Computed values

N dangling bond (two Si back-bonds) carrying added H in the interface region of Si₃N₄ on polar Al₀.₂₅Ga₀.₇₅N, a-Si₃N₄, 3.3 Å from interface 1 on metal-polar Al₀.₂₅Ga₀.₇₅N(0001)
functional: r2SCAN meta-GGA
remark: one site in one model; the defect moves or rebonds away from this site; a lower structure may be missing; not checked against measurements
H passivation (binding) energy vs. interstitial H at 5.7 Å depth in amorphous Si₃N₄, EF − EV = Eg/2 in Al₀.₂₅Ga₀.₇₅N, positive if bound: 1.31 eV
H binding energy, EF at the bottom of the Al₀.₂₅Ga₀.₇₅N conduction band, reference interstitial H 5.7 Å into amorphous Si₃N₄, positive when bound: -0.73 eV